DFT results

RuHF₄ + H → RuF₄ + H₂ reaction with all species adsorbed on Ru(0001) by rev-vdW-DF2 (remark: this method puts whole depositions too far uphill) -> reaction energy at infinite separation of the adsorbed species 0.35 eV
reaction Al(hfac)(CH3)* → Al(CH3)* + hfac* on Cu(111), hfac: hexafluoroacetylacetonate by optB88-vdW//rev-vdW-DF2 (remark: this method puts whole depositions too far uphill) -> reaction energy at infinite separation of the adsorbed species 1.76 eV
CH₂CHOH* → CH₂COH* + H* on Ir(111) by optB88-vdW//rev-vdW-DF2 (remark: not checked against measurements) -> reaction energy at infinite separation of the adsorbed species -0.32 eV
amorphous SiO2 with 4.1 OH per nm², reaction PhSH → SPh* + H* (by S-H scission, opening one of the surface's Si-O bonds; PhSH = benzenethiol), 1.45 nm² cell by ωB97M-V//r²SCAN+rVV10 (remark: not checked against measurements; one patch of a glass that a learned potential made; the slab has a lower form) -> E(adsorbed products) − E(separated reactants) 0.01 eV
AlHF₂* → AlF₂* + H* on Mo(110) by RPBE//rev-vdW-DF2 (remark: this method puts whole depositions too far uphill; a bond is so stretched that an adsorbate may be little more than its pieces) -> reaction energy at infinite separation of the adsorbed species -0.02 eV
otherwise clean Si(001)-2×1, reaction GeH2* → Ge* + H2(g) (elimination from an adsorbed fragment; the group's H leaves with one of its own H atoms) bridging neighbouring atoms of two dimers in one row (Si and Si), 2.36 nm² cell by rev-vdW-DF2//r²SCAN+rVV10 (remark: not checked against measurements; a state with two lone dangling bonds may have a lower, spin-polarized form) -> net reaction energy to the desorbed, separated products 0.40 eV, reaction energy to the adsorbed products, before desorption 0.99 eV
the reaction RhO(MeCp)* → Rh(MeCp)* + O* on Rh(111) by RPBE//rev-vdW-DF2 (remark: this method puts whole depositions too far uphill) -> reaction energy at infinite separation of the adsorbed species -0.34 eV
SiF₂I* -> SiFI* + F* on IrSi(011) with Si termination, in the b < a < c setting by r²SCAN+rVV10//rev-vdW-DF2 (remark: not checked against measurements) -> reaction energy at infinite separation of the adsorbed species -0.57 eV